Calculated properties

| formula | symmetry | case | functional | remark | result |
|---|---|---|---|---|---|
| CaF2 (calcium fluoride) | Fm-3m, cubic | H_{i} defect, total magnetic moment 0 μB for q = +1 and 1 μB for q = 0 | r²SCAN | one charge is never the lowest (negative U) | ΔQ (+1/0) 4.51 amu^½ Å; maximum ionic displacement between the +1 and 0 charge states 1.92 Å |
| a shorted capacitor of polar (Pca21) Hf0.5Zr0.5O2 (001) between Ni(001) electrodes | - | 4 cation planes thick, ordered alloy, fcc Ni strained to fit the film, abrupt single-domain model, polarization counted from cubic fluorite | r²SCAN+rVV10 | not checked against measurements; rough, as the film has no bulk-like middle | ratio of the out-of-plane polarization in the middle of the film to that of the bulk 119 % |
| NiCl on Al/Ni-terminated NiAl(110) at an initial Al adatom coverage of 12.8 × 10¹⁴ cm⁻² | - | in-plane cell area 0.94 nm² | r²SCAN+rVV10//rev-vdW-DF2 | the same calculation in rev-vdW-DF2 missed its lab check on clean surfaces | formation energy relative to Ni(s), HCl(g) and H2(g) -1.48 eV; change in E_ads with respect to the pristine surface (positive = less strongly bound) -1.08 eV |
| am-HfO2 with a surface OH concentration of 6.7 per nm² | - | surface Hf atom (bonded to 6 O, and to O of the adsorbate; 3.0 Å below the adsorbate-free surface's top heavy atom) beside the adsorbed product of the step O-AlMe2* + H2O → O-AlMe(OH)* + CH4 (earlier: AlMe3 monomer binds at O-H and loses Me as CH4), θ = 0.84 nm⁻² | PBEsol ΔSCF on r²SCAN+rVV10 geometries | its lab check passed, but had no case like this; one small patch, and a learned potential made the glass; the product may have lower forms; less sure for a transition metal in a compound | E_B(Hf 4f7/2) − E_B(substrate Hf 4f7/2) 0.45 eV |